Calculated properties

Crystal, Space group, Theory, Energy of formation [eV/atom]
manganese cobalt phosphide MnCo4P, Cmcm, DFT-r2SCAN, -0.21